r2SCAN gives 6H-perovskite Ba<sub>3</sub>O<sub>9</sub>Ru<sub>2</sub>Sm (remark: 4f levels left out; 4f moments left out) a computed volume deformation potential of the minimum direct band gap of 2.46 eV, a relative change in magnetic moment per unit volumetric strain, (dM/M)/(dV/V) of 0.15 and a K of 127 GPa.
r²SCAN+rVV10 predicts that AgS<sub>4</sub>SrTa (P2<sub>1</sub>/m) has a computed volume deformation potential of the minimum direct band gap of 2.48 eV and a K of 27.7 GPa.
r2SCAN predicts that La<sub>5</sub>NaS<sub>8</sub> (I-4) has a computed volume deformation potential of the minimum direct band gap of 1.35 eV and a K of 67.3 GPa.
r²SCAN+U predicts that F<sub>7</sub>Fe<sub>6</sub>O<sub>5</sub> (P1) has a computed volume deformation potential of the minimum direct band gap of 0.06 eV, a relative change in magnetic moment per unit volumetric strain, (dM/M)/(dV/V) of 0.12 and a K of 144 GPa.
r²SCAN+rVV10 gives MnSb<sub>4</sub>Se<sub>7</sub> (C2/m) a computed volume deformation potential of the minimum direct band gap of 1.04 eV, a relative change in magnetic moment per unit volumetric strain, (dM/M)/(dV/V) of 0.05 and a K of 30.6 GPa.
r2SCAN predicts that LaAgOTe (P4/nmm) has a computed volume deformation potential of the minimum direct band gap of -3.51 eV and a K of 65.5 GPa.
r2SCAN gives zirconium(IV) oxide (Pca2<sub>1</sub>) a computed volume deformation potential of the minimum direct band gap of -0.84 eV and a K of 205 GPa. In experiments on ZrO2 (ZrO2 type, 7-coordinated, P21/c), the bulk modulus is 210 GPa.
r²SCAN+rVV10 predicts that 1T-stannic selenide (P-3m1) has a computed volume deformation potential of the minimum direct band gap of -0.54 eV and a K of 25.0 GPa.
r2SCAN predicts that dimagnesium plumbide (Fm-3m) has a computed volume deformation potential of the minimum direct band gap of -5.52 eV and a K of 42.2 GPa. In experiments on it, the bulk modulus is 38.6 GPa.
r²SCAN+U gives AsO<sub>4</sub>Ti (Cm) a computed volume deformation potential of the minimum direct band gap of -2.03 eV and a K of 80.8 GPa.
r2SCAN gives FeGeOS (P212121) a computed volume deformation potential of the minimum direct band gap of 1.21 eV, a relative change in magnetic moment per unit volumetric strain, (dM/M)/(dV/V) of 0.18 and a K of 45.5 GPa.
r²SCAN+U predicts that Ni(NO3)2 (Pa-3) has a computed volume deformation potential of the minimum direct band gap of 1.10 eV, a relative change in magnetic moment per unit volumetric strain, (dM/M)/(dV/V) of -0.04 and a K of 55.0 GPa.
r2SCAN gives HfO<sub>4</sub>Sn (I4<sub>1</sub>/a) a computed volume deformation potential of the minimum direct band gap of -7.14 eV and a K of 198 GPa.
r²SCAN+rVV10 gives orthorhombic Rb1 Tb1 Te3 Zn1 (Cmcm) (remark: 4f levels left out) a computed volume deformation potential of the minimum direct band gap of 0.96 eV and a K of 21.8 GPa.
r²SCAN+rVV10 gives CdBeTe2 (Cm) a computed volume deformation potential of the minimum direct band gap of -3.37 eV and a K of 50.1 GPa.
r²SCAN+rVV10 predicts that Ag<sub>2</sub>BaS<sub>2</sub>SiTe<sub>2</sub> (Fmm2) has a computed volume deformation potential of the minimum direct band gap of 4.44 eV and a K of 35.3 GPa.